Calculated properties

We ran r2SCAN+rVV10 on the reaction H2S(g) → SH* + H* (dissociative adsorption) at two atoms of one trimer (bare As and bare As) on bare GaAs(111)B surface in its (2×2) phase (1.66 nm² slab cell) and found that its d(S–As) at the TS (bond formed) is 2.62 Å, its d(H–As) at the TS (bond formed) is 1.55 Å, its TS bond length of the S–H bond that is cleaved is 2.23 Å and its lower bound on ν_imag at the transition state is 469 1/cm.